With DFT (r2SCAN), we obtain for BaSr2Y6O12 (P-6, No. 174) a refractive indices for light polarised (across c) of 1.970 and a refractive indices for light polarised (along c) of 1.994.

With DFT (r2SCAN), we obtain for La3AgGeS7 (P63, No. 173) a refractive indices for light polarised (across c) of 2.590 and a refractive indices for light polarised (along c) of 2.584.

With DFT (r2SCAN), we obtain for Y4Al4O11 (P1, No. 1) a refractive indices for light polarised (at θ = 22° from z and φ = −171° from x) of 2.096, a refractive indices for light polarised (at θ = 80° from z and φ = −56° from x) of 2.152 and a refractive indices for light polarised (at θ = 70° from z and φ = 37° from x) of 2.213.

With r²SCAN and r²SCAN+rVV10, we obtain for ordered ZnTe0.5Se0.5 (P3m1, No. 156) a refractive indices for light polarised (across c) of 2.648 and a refractive indices for light polarised (along c) of 2.681.

With DFT (r2SCAN), we obtain for chalcopyrite LiInTe2 a refractive indices for light polarised (across c) of 2.511 and a refractive indices for light polarised (along c) of 2.589.

Calculations on CsSi(P2O7)F (P21, No. 4) with DFT (r2SCAN) yield a refractive indices for light polarised (along b) of 1.525, a refractive indices for light polarised (at θ = 14° from z and φ = 180° from x) of 1.532 and a refractive indices for light polarised (at θ = 76° from z and φ = 0° from x) of 1.542.

Calculations on Sr(BF4)(PF6) (P-62m, No. 189) with DFT (r2SCAN) yield a refractive indices for light polarised (across c) of 1.365 and a refractive indices for light polarised (along c) of 1.368.

Calculations on Mg2CdO3 (Cc, No. 9) with DFT (r2SCAN) yield a refractive indices for light polarised (at θ = 15° from z and φ = 180° from x) of 1.868, a refractive indices for light polarised (along b) of 1.870 and a refractive indices for light polarised (at θ = 75° from z and φ = 0° from x) of 1.874.